Computed values

Interstitial Ag (Agᵢ) in bixbyite In₂O₃ [Ia-3, No. 206] was studied in HSE06 (remark: a lower state may be missing; this method missed its lab check on levels), where its emission FWHM at 300 K for electron capture in charge state +2 equals 0.55 eV.